Calculated properties

Calculations on N2H4 adsorbed on CH2CHCHCH2-precovered Ru(0001) with 2.0 CH2CHCHCH2 per nm² (simulation cell of 1.02 nm² in the surface plane) with rev-vdW-DF2 yield a shortest N-Ru distance (adsorbate N, surface Ru) of 2.20 Å, a r(N–H) within the adsorbate of 1.03 Å and a N–N bond length in the adsorbate of 1.47 Å.